Calculated properties

Q: What does PBEsol ΔSCF on r2SCAN+rVV10 geometries give for a surface Si atom (bonded to F and 2 Si, and to C of the adsorbate; 1.4 Å below the adsorbate-free surface's top heavy atom) beside reacted pyridine (inserted into a surface Si-Si bond) on (2×1)-reconstructed Si(100) surface with each dimer atom capped by one F (coverage 0.85 per nm²) (remark: other products may be lower)?
A: The binding energy Eb of the silicon 2p3/2 level with respect to the vacuum level of the surface without adsorbates (calibrated to one measured line) is 106.59 eV and the Si 2p3/2 chemical shift referenced to the substrate's own Si 2p3/2 line is 0.96 eV.